TiTaRuAl5 [P4/mmm], neutral vacant Ru site, calculated in a cell of 32 atoms | r2SCAN | density of states N(E) averaged over approximately EF ± 0.4 eV 0.558 states/eV per atom
LiNbO3-type ZnPbO3 [R3c], neutral Zn vacancy, 40-atom cell | PBEsol+D3 | total spin magnetic moment of the cell 1.997 Bohr magnetons | largest on-site spin moment 0.200 Bohr magnetons
Y2Se3 [R-3c] | PBEsol | electron effective mass m* 0.82 m_e
Ti2Rh [I4/mmm], (001) surface, 9.7 Å film | vdW-DF-C09 (remark: doubtful: it includes the strain energy of another functional's geometry) | surface energy per unit area 3.20 J/m2